Simulation summary

Formula  Symmetry  Case  Method  Remark  Result
Y6Ge3S14  P3  electrons  HSE06 with spin–orbit coupling  -  Seebeck coefficient α for a doping density of 1e+18/cm³ at 300 K -571 μV K⁻¹; Seebeck coefficient α for a doping density of 1e+19/cm³ at 300 K -374 μV K⁻¹; Seebeck coefficient α for a doping density of 1e+20/cm³ at 300 K -188 μV K⁻¹; Seebeck coefficient α for a doping density of 1e+21/cm³ at 300 K -45 μV K⁻¹
ThRh2  No. 194  -  PBEsol with spin–orbit coupling  -  phonon energy at 50% accumulation of the 77 K electrical resistivity 9.4 meV
ZnBe2Se3  Cc  -  r²SCAN  signs depend on the cell's orientation  d11 coefficient -1.0 pC/N; d12 coefficient 0.9 pC/N; d13 coefficient 0.0 pC/N; d15 coefficient -1.4 pC/N; d24 coefficient -1.3 pC/N; d26 coefficient 1.8 pC/N
La3MgAlS7  No. 173  absolute temperature 300 K  r²SCAN  -  third-order anharmonic force in classically sampled thermal configurations as a percent of the harmonic force 17; percentage share of four-phonon interactions in the scattering of heat-conducting phonons 6; wave-like tunneling share of κL in percent 11